Ga3Ir4TiLa2 (No. 115) / r²SCAN / theoretical band gap with SOC: 0.00 eV
Ru5MoNb2B2 (No. 127) / r²SCAN / N(EF): 0.28 per eV per atom
Bi3Ag4Ba2Sb (No. 115) / r²SCAN+rVV10 / mean Bader atomic volume of barium: 28.8 Å^3 / mean Bader atomic volume of silver: 23.6 Å^3 / mean Bader atomic volume of bismuth: 33.1 Å^3 / mean Bader atomic volume of antimony: 31.8 Å^3
Au2CuMg (No. 123) / r²SCAN / interband ε2 averaged over 800–2500 nm: 28
RbPbGaSe3 (Cmcm) / r²SCAN+rVV10 / E_f: -0.91 eV/atom
Na6PoO6 (No. 148) / r²SCAN / theoretical Eg^dir (with SOC): 1.90 eV
SbAs3 (R-3m) / r²SCAN+rVV10 / modulus of the arsenic nuclear quadrupole coupling e²Qq/h: 48.2 MHz / maximum arsenic nuclear quadrupole resonance (NQR) frequency: 26.6 MHz
Au2CuPS4 (No. 1) / r²SCAN / atomic volume: 20.4 A^3/atom
BaNb4O5F (P4/mmm) / r²SCAN / elastic modulus c11: 421 GPa / elastic modulus c12: 100 GPa / elastic modulus c13: 88.9 GPa / elastic modulus c33: 264 GPa / elastic modulus c44: 80.4 GPa / elastic modulus c66: 115 GPa
Ir2Mg2Si3 (No. 12) / r²SCAN / mean Bader atomic volume of magnesium: 5.8 Å^3 / mean Bader atomic volume of iridium: 26.9 Å^3 / mean Bader atomic volume of silicon: 14.5 Å^3
CuAuSn2 (P-3m1) / r²SCAN / theoretical bandgap: 0.00 eV
Zr5Sb3P (No. 193) / r²SCAN / 400–700 nm absorption cross section per volume of a sphere in water in the small-particle limit: 16 μm²/μm³ / 700–1350 nm absorption cross section per volume of a sphere in water in the small-particle limit: 4.4 μm²/μm³